First-principles data

We ran r2SCAN ΔSCF on r2SCAN+rVV10 geometries on an Al atom (bonded to 2 C and Cl, and to O of the surface) of intact adsorbed AlMe2Cl on hydroxylated (0001) surface of α-Al2O3 with a bridging OH density of 15.3 nm⁻² (coverage 0.73 per nm²) (remark: its lab check passed, but had no case like this; its calibration, in a metal, may not carry over) and found that its Al 2p3/2 core-electron binding energy (CEBE) from the adsorbate-free substrate's vacuum level on a scale anchored to one measured line is 77.55 eV.